When barium orthovanadate (No. 166) is calculated with PBE+D3, the frequency of the highest optical mode at Γ with LO–TO splitting is 911 cm^-1.
In experiments on Ni3P (I-4), the formation enthalpy is -220 kJ/mol. We ran optB88-vdW on tetragonal trinickel phosphide and found that its formation energy per atom is -0.40 eV per atom.